DFT results

LiTaO3 in R3c (LiNbO3-type structure, in compression along [10-10], other stresses relaxed) was studied in r2SCAN, where its initial modulus of elasticity equals 215 GPa.